At the r2SCAN level, In2MoO3 [P3] shows a V/N of 15 Å^3/atom.

At the r2SCAN level, a Ru2B3(20-25) slab [P63/mmc] shows a surface energy per unit area of 2.9 J m-2.

At the r2SCAN+rVV10 level, Cu2Ga2TaSe5 [P-1] shows a calculated density of 6.59 g cm⁻³, a decomposition energy ΔEd (compound minus competing phases) of 89 meV per atom, a cohesive energy Ec of 4.17 eV atom⁻¹ and an electronic density of states at the Fermi level N(EF) of 0.19 per eV per atom.

At the r2SCAN level, RbKBa5MgFe4W2O19 [P3m1] shows a V/N of 15 Å^3/atom.

At the r2SCAN+U level, Ti5V6O16 [R-3m] shows a shear modulus of 61 GPa and a modulus of elasticity in tension of 163 GPa.

At the r2SCAN level, MoGaCuO5 [Pbcn] shows a net magnetic moment μ of 0.0 μB per atom.

At the r2SCAN level, FeCsSiO4 [Pmc21] shows a formation energy of -2.4 eV atom⁻¹.

At the r2SCAN level, MoWTe4 [P-6m2] shows a shear modulus of 21.9 GPa and a modulus of elasticity in tension of 52 GPa.

At the HSE06, with r2SCAN's spin-orbit correction level, cadmium germanium nitride [I-42d] (light: 520, lifetime: 1, gap: HSE06, bands: semilocal) shows a computed absorber band gap in the cell of 2.07 eV.

At the r2SCAN level, MnCuPo2 [P4/nmm] shows a net magnetic moment μ of 0.0 μB per atom.

At the AFQMC on cohesion (against r2SCAN) level, InScO3 [R-3] shows an auxiliary-field quantum Monte Carlo correction to the cohesive energy of -0.01 eV atom⁻¹.

At the r2SCAN level, CdMgCa2As2Cl2 [P3m1] shows a calculated density of 3.48 g cm⁻³, a decomposition energy ΔEd (compound minus competing phases) of 21 meV per atom and a cohesive energy Ec of 3.51 eV atom⁻¹.

According to r2SCAN, Sr3O6S [I41/amd] has a computed smallest direct gap of 2.30 eV.

According to r2SCAN+rVV10, Ru2SO6 [P-1] has a formation energy of -1.2 eV atom⁻¹.

At the r2SCAN+rVV10 level, Sc2Te2Se [Cmc21] shows a calculated density of 5.09 g cm⁻³, a decomposition energy ΔEd (compound minus competing phases) of 15 meV per atom and a cohesive energy Ec of 4.83 eV atom⁻¹.

According to r2SCAN, CuNiFe2Y2Er2C4 [P-4m2] has a spin polarisation of the current along its most favourable direction of 76 %, a largest altermagnetic splitting between spin-up and spin-down bands of 0.79 eV, an average altermagnetic spin splitting of 0.162 eV and an E(lowest non-altermagnetic order) − E(lowest altermagnetic order) of -85.1 meV per magnetic atom.

At the r2SCAN+U level, Cu3O5B [P21/c] shows a m_net per magnetic atom (spins free to rotate) of 0.00 Bohr magnetons.

At the r2SCAN+U level, ReMo3O12 [Pc] shows a V/N of 14 Å^3/atom.

According to r2SCAN, RhHfO2(BO3) [P-421m] has a calculated density of 6.45 g cm⁻³, a decomposition energy ΔEd (compound minus competing phases) of 164 meV per atom and a cohesive energy Ec of 6.38 eV atom⁻¹.

At the r2SCAN level, CoLi5O4 [P2/c] shows a V/N of 8 Å^3/atom.

At the r2SCAN level, MoZn2YO6 [P21/c] shows a V/N of 13 Å^3/atom.

According to r2SCAN+rVV10, Ga2O2(SeO3) [P-1] has a V/N of 12 Å^3/atom.

At the r2SCAN level, CrScSr2AsO3 [P4/nmm] shows a V/N of 17 Å^3/atom.

According to r2SCAN, ZnBaSbTe4 [Pnnm] has a V/N of 39 Å^3/atom.